DFT results

| crystal | symmetry | method | modulus of rigidity (G) [GPa] | modulus of elasticity [GPa] |
|---|---|---|---|---|
| Lu$_2$Co$_3$Al | R-3m | DFT (r2SCAN) | 47 | 123 |